First-principles data

When Y4Bi3P (Cmmm) is calculated with HSE06, the calculated band gap is 0.0 eV.
Experiment gives Y4Si3S12 (R3c) a band gap of 2.5 eV (trigonal). We ran HSE06 on Y4Si3S12 (R3c) and found that its calculated band gap is 3.1 eV.
When Fe(NH3)3F3 (P2_1/c) is calculated with HSE06, the calculated band gap is 4.0 eV.
When FeCoRhPt (I-4m2) is calculated with HSE06, the calculated band gap is 0.0 eV.
When Cs2SeS (P21/c) is calculated with HSE06, the calculated band gap is 2.8 eV.
We ran HSE06 on C8H2O4Br4 (C2/m) and found that its calculated band gap is 4.4 eV.
When Ti3ON (R3c) is calculated with HSE06, the calculated band gap is 0.0 eV.
We ran r²SCAN on NbCuAl2 (P4/mmm) and found that its calculated band gap is 0.0 eV.
We ran HSE06 on ordered K0.5Na2.5Bi (P3m1) and found that its calculated band gap is 0.3 eV.
When warwickite-type MgFeO(BO3) is calculated with HSE06, the calculated band gap is 3.5 eV.
We ran HSE06 on (C6H10N2)Br2 (P-1) and found that its calculated band gap is 4.7 eV.
We ran r²SCAN on Sc4PS4 (I4/m) and found that its calculated band gap is 0.0 eV.
We ran HSE06 on C13H10F3NO2 (P-1) and found that its calculated band gap is 2.4 eV.
When Li5NBr2 (Immm) is calculated with HSE06, the calculated band gap is 3.3 eV.
When C5H7Cl2N5 (Pnma) is calculated with HSE06, the calculated band gap is 3.8 eV.
When LiVO(CO3) (P2_1/c) is calculated with HSE06, the calculated band gap is 2.7 eV.
When Ga2GeTe (I-42d) is calculated with GW (G₀W₀@r2SCAN), the calculated band gap is 1.2 eV.
We ran r²SCAN on HfNbB2 (Amm2) and found that its calculated band gap is 0.0 eV.
We ran r²SCAN on Lu5Si3B (P6_3/mcm) and found that its calculated band gap is 0.0 eV.
We ran GW (G₀W₀@r2SCAN) on ordered Mg0.75Hg0.25Te (P-43m) and found that its calculated band gap is 2.5 eV.
When InAl3(BO3)4 (R32) is calculated with HSE06, the calculated band gap is 4.9 eV.
When LiCdPdF6 (P4_2nm) is calculated with HSE06, the calculated band gap is 2.4 eV.
When MgCuAu3 (C2/c) is calculated with r²SCAN, the calculated band gap is 0.0 eV.
When NiGeO3 (R-3) is calculated with GW (G₀W₀@r2SCAN), the calculated band gap is 4.3 eV.